First-principles data

According to r²SCAN on r²SCAN+rVV10 geometries, a free-standing wurtzite (P6_3mc) AlN(10-10) slab with 6 cation layers (2×1 slab, coverage of 3 H<sub>2</sub>O per 31 Å² on each face) (remark: not checked against measurements) has a relative energy (bulk P63mc wurtzite plus free H<sub>2</sub>O at 0 K set to zero) of -279.8 meV per cation.